Simulation summary

compound  symmetry  case  method  remark  result  observed
MgGa2SiSb4  I-42m, no. 121  -  r²SCAN  -  average volume per atom 30 A^3/atom  -
cubic TiS2  Fd-3m  -  DFT-LDA  doubtful: it includes the strain energy of another functional's geometry  formation energy per atom -1.5 eV atom⁻¹  TiS2 (α, P-3m1): formation enthalpy -97.3 kcal/mol (298 K)
ordered Ga0.5Al0.5P  P3m1, no. 156  +2% uniaxial deformation along [11-20]  r²SCAN  -  unit-cell edge length a 3.853 Å; length of lattice vector c 6.326 Å; density 3.198 g/cm3; average distance from each atom to its closest neighbor 2.364 Å; distance from gallium to the closest atom in its first coordination shell 2.366 Å; largest Ga–ligand distance in the first coordination shell 2.382 Å  -
Mo6RhCu  Pm-3, no. 200  -  GGA-PBEsol  without LO-TO splitting  ω_max(Γ) 275 cm⁻¹  -
ordered InAs0.8Sb0.2  R3m, no. 160  keeping the In5P4Sb lattice  r²SCAN  -  lowest q = 0 optical phonon frequency ν_opt (minus sign if imaginary) 24.25 cm⁻¹  -
BiSc3In2N6  P3m1, no. 156  -  PET-OMat-S (machine-learned potential)  -  C44 92.08 GPa; Hill-averaged Poisson ratio 0.248; longitudinal acoustic velocity (polycrystalline average) 6.573 km/s; vt (polycrystal) 3.804 km/s; θD from elastic constants 536.2 K  -
MgGa2SeSTe2  P1  -  MACE-MPA-0 (machine-learned potential)  -  Hill-averaged shear modulus GH 16.22 GPa; aggregate Young's modulus Y (VRH) 41.64 GPa; highest Γ-point phonon frequency of the simulation cell 296.1 cm⁻¹; energy relative to the composition-weighted average of MgGa2S2Te2 and MgGa2Se2Te2 in their C2 forms 1.926 meV per atom; Hill-averaged Poisson ratio 0.283; longitudinal acoustic velocity (polycrystalline average) 3.525 km/s  -
Ti2VMo2  R-3m, no. 166  -  optB88-vdW  -  formation energy per atom -0.1 eV atom⁻¹  -
Ni6BSi2  P-62m, no. 189  -  r²SCAN+rVV10  -  formation energy per atom -0.5 eV atom⁻¹  -
RbAuF6  R-3, no. 148  -  SevenNet-0+D3(BJ) (machine-learned potential)  -  formation energy per atom -1.5 eV atom⁻¹  -
Ba3V2O8  R-3m  -0.5% biaxial strain in the (0001) plane  TM  -  strain energy Es 0.343 meV per atom; half-trace of the in-plane stress tensor (compression negative) -0.570 GPa  -
ordered Ba0.5Sr0.5TaO3  P4/mmm, no. 123  -  vdW-DF2  -  bulk modulus B0 165 GPa  -